{"compound": "Mo(321) with adsorbed AlI", "method": "RPBE//rev-vdW-DF2", "remark": "the same calculation in rev-vdW-DF2 missed its lab check on binding energies", "free energy of adsorption with harmonic vibrational contributions at 200 °C and 10 Pa [eV]": -2.17, "free energy of adsorption with harmonic vibrational contributions at 300 °C and 10 Pa [eV]": -1.92, "free energy of adsorption with harmonic vibrational contributions at 400 °C and 10 Pa [eV]": -1.67}